With r²SCAN, we obtain for an In atom (neighbours O at 2.05, 2.10, 2.10, 2.14 and 2.26 Å; nearest metal In at 3.07 Å; 2.22 Å from the defect) at an O vacancy (charge +2; the missing O was bonded to 3 In and 1 Zn; nearest metals In at 2.2 Å, In at 2.2 Å, In at 2.4 Å, Zn at 2.9 Å and In at 3.6 Å) in In-Ga-Zn oxide (amorphous, 2:1:1 metal atomic ratio) (remark: not checked against measurements; a learned potential made the glass; includes a lasting rearrangement of the glass; without the cell's charged background, about 0.2 eV higher per unit of positive charge; with the core hole its sign may differ) an initial-state contribution to the In 1s binding energy shift from the average over In atoms in the defect-free film of 0.53 eV and an In 1s BE shift (initial state only, same atom, defective minus pristine) of 0.57 eV.

With r²SCAN+rVV10 on rescaled rev-vdW-DF2 geometries, we obtain for the (110) face of molybdenum with one germanium atom incorporated substitutionally in its first atomic layer (remark: the same calculation in rev-vdW-DF2 missed its lab check on pure metals) an E_f(Ge_Mo) with respect to solid Ge and Mo of -1.65 eV and a ΔE_seg (this site minus the equivalent site at 4.4 Å depth) of -1.65 eV.

Calculations on an O atom (bonded to 2 In and 1 Ga; 3.44 Å from the defect) at an O vacancy (charge +2; the missing O was bonded to 4 In; nearest metals In at 2.0 Å, In at 2.2 Å, In at 2.3 Å, In at 3.0 Å and Ga at 3.2 Å) in amorphous oxide of In and Ga in the atomic ratio 3:1 with HSE06 on r²SCAN geometries (remark: such values missed their lab check; a learned potential made the glass) yield a ¹⁷O NMR quadrupolar coupling parameter C_Q of -4.14 MHz.

With r²SCAN+rVV10, we obtain for one CH4 molecule on free-standing monolayer h-BN with a six-atom hole (one ring) whose 6 rim atoms each carry one H (in its physisorption well on the way out) a d(COM–sheet mid-plane) of 2.75 Å, a lateral center-of-mass offset from the defect center of 0.19 Å, a Bader charge q of the molecule of 0.00 e, a shortest distance from the molecule's H to the sheet's H of 2.54 Å, a minimum molecule–sheet distance d(H_mol–B_sheet) of 3.12 Å and a longest C-H bond length in the molecule of 1.091 Å.

Calculations on the reaction HfCp(NMe2)3 → Hf(C5H5)(NMe2)2* + NMe2* (HfCp(NMe2)3 = (cyclopentadienyl)tris(dimethylamido)hafnium) at a full inhibitor layer of iodoethane (bound by EtI → C2H5* + I*; 2.7 per nm²) on clean Cu(111) surface (1.48 nm² periodic slab, gas held at 10 Pa) with transition-state theory on r²SCAN+rVV10 (remark: not checked against measurements; a structure isn't fully relaxed; from a constrained structure, not a true saddle; the inhibitors move aside, over an unknown barrier; with estimated vibrations) yield a log10 of the attempt frequency for reaction from the adsorbed state in s⁻¹ at 250 °C of 9.8 and a log10[k(250 °C)/s⁻¹] for the adsorbed precursor state reacting of -8.4.

With ωB97X-D3(BJ), we obtain for the gas-phase reaction Si(CH3)3(OCH3) + Si(OH)(OSiH3)3 → Si(OH)(CH3)3 + Si(OCH3)(OSiH3)3 (second reactant: a molecular model of a lone silanol; surface modeled: silica) an internuclear separation of the reacting Si–O bond in the first reactant of 1.66 Å, a Mayer bond order (MBO) of the reactive Si–O bond in the first reactant of 1.12, a Hirshfeld charge of Si in the first reactant of 0.43 e, an internuclear distance of the reacting Si–O bond in the second reactant of 1.63 Å, a Mayer bond order (MBO) of the reactive Si–O bond in the second reactant of 1.34 and a Hirshfeld charge of the reacting Si atom in the second reactant of 0.61 e.

Calculations on an O atom (bonded to 2 In, 1 Ga and 1 Zn; to 1 In, 1 Ga and 1 Zn without the defect; 3.91 Å from the defect) at an O vacancy holding one H (charge +1; as H on metal; the missing O was bonded to 2 In and 2 Ga; nearest metals In at 2.0 Å, Ga at 2.3 Å, In at 2.3 Å, Ga at 2.4 Å and In at 2.9 Å) in In-Ga-Zn oxide (amorphous, 3:2:1 metal atomic ratio) with r²SCAN (remark: such values missed their lab check; a learned potential made the glass) yield a ¹⁷O NMR quadrupolar coupling parameter C_Q of 2.79 MHz and an EFG asymmetry parameter η of 0.82.

With ωB97M-V//ωB97X-D3(BJ), we obtain for gaseous MoCl4(OH) (name: tetrachloro(hydroxo)molybdenum) (remark: not checked against measurements) an IE_ad of 9.22 eV, a vertical electron affinity EA_v of 3.80 eV, an adiabatic EA of 4.17 eV and a vertical detachment energy (VDE) of the anion of 4.44 eV.

With PBEsol, we obtain for Er-doped, O-deficient anatase TiO2 (2 Er_Ti + 1 V_O in 12 f.u.) (minimum-energy configuration among those examined, no residual stress, sp. gr. P1, anatase parent-cell axes (a ≤ b), monodomain at constant strain and 0 K) (remark: the same calculation in r2SCAN+rVV10 missed its lab check; the cell is polar, so this may be a frozen ferroelectric's response) a minimum eigenvalue of the total (electronic + ionic) dielectric tensor of 20.7, an intermediate principal static dielectric constant of 31.0 and a static dielectric constant ε_s (largest principal component) of 55.1.

With optB86b-vdW on r²SCAN geometries, we obtain for Ag solute in CoSi2 [Fm-3m] (rich conditions defined by equilibrium with the elemental solids or by vacancy formation energies falling to zero, other intermetallic or compound phases disregarded) (remark: not checked against measurements; this route is in doubt) an equilibrium interstitial diffusion activation energy Q in the Co-rich limit, measured from its lowest-energy site of 3.25 eV and an equilibrium interstitial diffusion activation energy Q in the Si-rich limit, measured from its lowest-energy site of 3.49 eV.

With r²SCAN-D4//ωB97X-D3(BJ), we obtain for the electron-induced heterolytic cleavage ZrHF3 → ZrF3⁺ + H⁻ in the gas phase (remark: not checked against measurements) a thermochemical onset at 0 K of 10.22 eV.

Calculations on the gas-phase ion-pair formation e⁻ + Se(iPr)Cl → Se(iPr)⁺ + Cl⁻ + e⁻ with PBE0-D3(BJ)//ωB97X-D3(BJ) (remark: not checked against measurements) yield a thermochemical onset at 0 K of 7.69 eV.

With r²SCAN+rVV10, we obtain for tetragonal (P42/nmc) ZrO2 doped with 6.25 at.% Ge (cation basis) (Zr30Ge2O64 SQS supercell, one configuration, matched to the polar phase's (111) plane at -3% biaxial strain, own lowest-energy orientation) (remark: the tetragonal cell is distorted, and is tetragonal only on average) a mean Ge charge state from Bader partitioning, positive for electron loss of 2.51 e, a mean Zr charge state from Bader partitioning, positive for electron loss of 2.69 e and a mean O charge state from Bader partitioning, positive for electron loss of -1.34 e.

Calculations on a C atom (bonded to 3 H and N; one of 8 alike) of intact adsorbed Ti(NMe2)4 on Ir(111), with a quarter layer of O in fcc hollows (2×2) (coverage 0.98 per nm²) with RPBE ΔSCF on r²SCAN+rVV10 geometries (remark: not checked against measurements; partly dissociated, with a bond stretched by over 18%) yield a C 1s BE shift vs. C bonded to 3 H and N in Ti(NMe2)4(g) (adsorbate-free surface WF added) of -0.64 eV.

With rev-vdW-DF2, we obtain for Ti on an outer site of S in free-standing monolayer TiS3 (remark: depends on the cell's size; such values missed their lab check) a (0/−1) acceptor level above the valence band of 0.47 eV, a (0/−1) acceptor level below the conduction band of -0.17 eV and a Fermi-level position of the 0/-1 charge-state transition, with the vacuum level as zero of -5.11 eV.

Calculations on an O atom (bonded to 1 In, 2 Ga and 1 Zn; to 1 In, 1 Ga and 1 Zn without the defect; 3.46 Å from the defect) at an O vacancy (charge +2; the missing O was bonded to 1 In, 1 Ga and 2 Zn; nearest metals Zn at 1.8 Å, Zn at 1.8 Å, Ga at 2.7 Å, In at 3.0 Å and Zn at 3.0 Å) in amorphous InGaZnO4 (cooled at 3 K/ps) with LAK on r²SCAN geometries (remark: such values missed their lab check; a learned potential made the glass; includes a lasting rearrangement of the glass) yield a ¹⁷O NMR quadrupolar coupling parameter C_Q of -1.82 MHz.